Simulation summary

Formula; Space group; Case; Functional; Remark; Surface energy [J/m2]; lab value
C40 NbGe2(0001) surface; -; 6.8 Å thin film; DFT-r2SCAN; doubtful: it includes the strain energy of another functional's geometry; 1.9; -
S(11-20) surface; Pm-3m; 8.9 Å thin film; PET-OMAD-S (machine-learned potential); -; 0.2; -
Cd3SeS2(100) surface; Imm2; 6.3 Å thin film; DFT-PBEsol; -; 0.4; -
SbBN2(11-20) surface; R3m; 4.3 Å thin film; PBE+D3; doubtful: it includes the strain energy of another functional's geometry; -0.4; -
In2GaAl2P5(11-20) surface; R3m; 4.0 Å thin film; PET-MAD-S 1.6 (machine-learned potential); -; 0.7; -
Ge2SiC(11-20) surface; R3m; 8.8 Å thin film; DFT (LDA); -; 1.0; -
Si3C2Ge; Imm2; (100) surface, 4.9 Å film; DFT-r2SCAN; doubtful: it includes the strain energy of another functional's geometry; 1.8; -
chalcopyrite CuInS2(110) surface; -; 7.9 Å thin film; DFT-PBE; -; 0.4; -
In3AsSb2(11-20) surface; P3m1; 4.5 Å thin film; DFT-PBEsol; -; 0.4; -
CdO; F-43m; (110) surface, 5.4 Å film; DFT-PBEsol; -; 0.8; CdO (Fm-3m): mean surface energy 0.5 J/m² (rough surface enthalpy from heat of dissolution of powder, heat of solution calorimetry)
A-Gd2O3(0001) surface; -; 5.8 Å thin film; DFT-PBE; doubtful: it includes the strain energy of another functional's geometry; 0.6; -
Ni2PAsS2(001) surface; P21; 16.9 Å thin film; DFT-PBE; -; 0.4; -
NiNbO4(001) surface; P2/c; 9.9 Å thin film; r²SCAN+rVV10; doubtful: it includes the strain energy of another functional's geometry; 1.4; -
wurtzite CdTe(10-10) surface; P63mc; 11.9 Å thin film; PW91; doubtful: it includes the strain energy of another functional's geometry; 0.2; -
TaW(010) surface; P2/m; 6.8 Å thin film; DFT-PBEsol; -; 3.2; -
InSb; Pmmn; (010) surface, 9.1 Å film; WC; doubtful: it includes the strain energy of another functional's geometry; 0.4; -
Fe3Ni2(001) surface; Immm; 13.1 Å thin film; DFT (LDA); doubtful: it includes the strain energy of another functional's geometry; 2.8; -
Fe3Sn(0001) surface; P63/mmc; 4.3 Å thin film; DFT-PBEsol; -; 1.6; -
Zr2Ir(101) surface; I4/mcm; 6.4 Å thin film; DFT (LDA); doubtful: it includes the strain energy of another functional's geometry; 2.3; -
Zn2SnO4(010) surface; Pbam; 14.6 Å thin film; rigid-ion Morse (force field); -; 0.9; -
chalcopyrite CuGaSe2(110) surface; I-42d; 4.0 Å thin film; PW91; doubtful: it includes the strain energy of another functional's geometry; 0.3; -
La2BiO2; I4/mmm; (101) surface, 7.7 Å film; DFT-PBEsol; -; 0.8; -
AlGaN2(11-20) surface; P3m1; 7.9 Å thin film; DFT-PBEsol; -; 2.1; -
B33 ZrNi(010) surface; -; 4.9 Å thin film; DFT (LDA); doubtful: it includes the strain energy of another functional's geometry; 1.9; -
WSiC2(11-20) surface; R3m; 6.2 Å thin film; PET-OMat-S (machine-learned potential); -; 1.9; -
rock salt CaTe(110) surface; Fm-3m; 6.7 Å thin film; DFT (LDA); -; 0.9; -
MgZnO2; P3m1; (11-20) surface, 8.2 Å film; DFT-PBEsol; -; 1.2; -
CuO(101) surface; P42/mmc; 10.1 Å thin film; DFT-PBEsol; -; 0.7; -
TaVC2; R-3m; (10-10) surface, 3.5 Å film; DFT-PBEsol; -; 3.1; -
InGaN2; Cm; (010) surface, 8.5 Å film; SevenNet-l3i5 (machine-learned potential); -; 1.2; -
ZrGa2; Cmmm; (010) surface, 6.5 Å film; vdW-DF-C09; doubtful: it includes the strain energy of another functional's geometry; 1.6; -
WMo3(110) surface; P4/mmm; 4.4 Å thin film; PET-OMat-S (machine-learned potential); -; 2.7; -